Simulation summary

Within MACE-MPA-0 (machine-learned potential), HfZrTi2Se8 (space group Pm) is found to have a lowest q = 0 optical phonon frequency ν_opt (minus sign if imaginary) of 56.19 cm^-1.